Within r²SCAN, tetragonal Cr4W (I4/m, no. 87) is found to have an elastic constant C11 of 324 GPa, an elastic constant C12 of 73.5 GPa, an elastic constant C13 of 33.9 GPa, an elastic constant C33 of 338 GPa, an elastic constant C44 of 104 GPa and an elastic constant C66 of 137 GPa. Within r²SCAN, Y4MgAl12 (Im-3m) is found to have a g(E_F) of 0.46 per eV per atom. Within r²SCAN, monoclinic Ba3Ge2Zn2 (C2/m, no. 12) is found to have a volume-normalized absorption cross section of a small nanosphere in water (400–700 nm) of 17 μm²/μm³ and a volume-normalized absorption cross section of a small nanosphere in water (700–1350 nm) of 6.7 μm²/μm³. Within r²SCAN, cubic AlMgRhZr (F-43m, no. 216) is found to have a heat of formation of -0.6 eV atom⁻¹. Within HSE, monoclinic AgCeO12P4 (P2_1/c, no. 14) is found to have a calculated smallest direct gap of 4.31 eV. Within r²SCAN, orthorhombic CuPtY2 (Pmc2_1, no. 26) is found to have a number of 4d electrons per yttrium atom in filled states of 2.1, an occupied Y 4d band center relative to the Fermi level of -2.30 eV, a number of 5d electrons per platinum atom in filled states of 9.0, an occupied Pt 5d band center relative to the Fermi level of -3.64 eV, a number of 3d electrons per copper atom in filled states of 9.7 and an occupied Cu 3d band center relative to the Fermi level of -3.24 eV. Ca2Au3Sb (Pmm2) was studied in r²SCAN, where its worst-axis ρ_0λ equals 22.7 ×10⁻¹⁶ Ω m². Within r²SCAN, monoclinic C3Ta2Ti2 (C2/m, no. 12) is found to have an average atomic basin volume of titanium from Bader analysis of 10.1 Å³, an average atomic basin volume of tantalum from Bader analysis of 13.7 Å³ and an average atomic basin volume of carbon from Bader analysis of 12.3 Å³.